compound, space group, case, method, calculated G0W0 direct quasiparticle gap [eV]
Ti3K2O7, Aem2, gap: G0W0, G0W0@r2SCAN, 6.46
K2Si2O5, Cc, gap: G0W0, G0W0@r2SCAN, 7.97